Calculated properties

Calculations on an O atom (bonded to 2 Ga and 1 Zn; 3.48 Å from the defect) at interstitial H (charge -1; as a hydroxyl; nearest metals Zn at 2.3 Å, Zn at 2.4 Å, Ga at 2.5 Å, In at 2.7 Å and In at 3.0 Å) in amorphous indium gallium zinc oxide with an atomic ratio of In:Ga:Zn = 1:2:1 with DFT (r2SCAN) (remark: not checked against measurements; a learned potential made the glass; metals trap two of the electrons, and in HSE06 such forms are almost never as stable as charge +1; without the cell's charged background, about 0.2 eV higher per unit of positive charge; with the core hole its sign may differ) yield an O 1s binding energy shift without final-state effects, relative to the O average in the defect-free film of 0.08 eV and an initial-state oxygen 1s core-electron binding energy minus that of the same atom without the defect of 0.00 eV.